Calculations on the point defect O_i in hexagonal ZrB2 (P6/mmm) (H2O and H2 partial pressures of 1 bar each, compound formation neglected) with RPBE on rescaled r²SCAN geometries (remark: not checked against measurements) yield a base-10 logarithm of the solid solubility of oxygen at 100 °C in atoms per matrix atom of -56.3, a base-10 logarithm of the solid solubility of oxygen at 400 °C in atoms per matrix atom of -32.1 and a base-10 logarithm of the solid solubility of oxygen at 800 °C in atoms per matrix atom of -20.8.

Calculations on the point defect O_i in tetragonal Nb4N3 (I4/mmm) (kick-out configuration with O on the N site, in equilibrium with 1 bar O2, provided no compound precipitates) with PBEsol on rescaled r²SCAN geometries (remark: not checked against measurements; the lowest interstitial has a host atom off its site, which may take a high barrier to reach; in the undisturbed crystal it would dissolve less, bind to vacancies more strongly and perhaps move faster; beyond the dilute limit, so only a formal value) yield a base-10 logarithm of the solid solubility of oxygen at 100 °C in atoms per matrix atom of 31.5, a base-10 logarithm of the solid solubility of oxygen at 400 °C in atoms per matrix atom of 15.5 and a base-10 logarithm of the solid solubility of oxygen at 800 °C in atoms per matrix atom of 8.1.

Calculations on the bound vacancy–oxygen pair in hexagonal Re (P63/mmc) (exposed to H2O and H2 at 1 bar each, equilibrium vacancy population, compound formation suppressed) with RPBE on rescaled r²SCAN geometries (remark: not checked against measurements) yield a base-10 logarithm of the solid solubility of oxygen at 100 °C in atoms per matrix atom of -51.9, a base-10 logarithm of the solid solubility of oxygen at 400 °C in atoms per matrix atom of -29.6 and a base-10 logarithm of the solid solubility of oxygen at 800 °C in atoms per matrix atom of -19.1.

Calculations on the point defect O_i in hexagonal TaSi2 (P6222) (at 1 bar O2, assuming no compound formation) with PBEsol on rescaled r²SCAN geometries (remark: not checked against measurements) yield a base-10 logarithm of the solid solubility of oxygen at 100 °C in atoms per matrix atom of -3.8, a base-10 logarithm of the solid solubility of oxygen at 400 °C in atoms per matrix atom of -4.2 and a base-10 logarithm of the solid solubility of oxygen at 800 °C in atoms per matrix atom of -4.2.